HSE gives Pb₄ZnSe₂Te₃ (I4mm) a formation enthalpy of -0.43 eV per atom.
r²SCAN gives SnTiSe4 (P-42c) an optical reflectance for 589 nm light of 31.47 %, an optical constant n at 589 nm of 3.394, an imaginary part of the refractive index at 589 nm of 0.709, an optical constant n at 193 nm of 1.742 and an imaginary part of the refractive index at 193 nm of 1.335.
SevenNet-l3i5 (machine-learned potential) predicts that PtAgO2 (P2/m) has an atomic volume of 14.3 Å^3/atom.
rMS-RPBEl gives SnSiAs₂ (I-42d) an optical reflectance for 589 nm light of 58.21 %, an optical constant n at 589 nm of 4.026, an imaginary part of the refractive index at 589 nm of 3.644, an optical constant n at 193 nm of 0.953 and an imaginary part of the refractive index at 193 nm of 2.265.
HSE12 predicts that Li₂GeTe₃ (P1) has a calculated band gap of 1.23 eV.
GGA-PBEsol predicts that Y2Co2In (P4/mbm) has a formation enthalpy of -0.29 eV per atom.
HSE gives Ga₃Al₅PAs₇ (Pm) an atomic volume of 22.5 Å^3/atom.
PET-OMAD-S (machine-learned potential) predicts that Cu3Ag2Sn (Amm2) has an atomic volume of 14.9 Å^3/atom.
CAM-B3LYP gives GeCO₄ (I-4) a calculated minimum direct band gap of 10.69 eV and a median optical excitation energy of 17.76 eV.
r2SCAN+D3(BJ) predicts that V3ReS6Se2 (Imm2) (on the lattice of Ta3ReS6Se2) has a net spin moment of 0.17 μB/atom.
SOGGA gives Mg₃Pd₄Ga₂ (P-3m1) (-1.2% biaxial strain in the (0001) plane) (remark: doubtful) a strain energy of 3.512 meV atom⁻¹.
SOGGA predicts that Ca₆AlSnO₂ (Fm-3m) (-1.5% biaxial strain in the (001) plane) has an atomic volume of 21.5 Å^3/atom.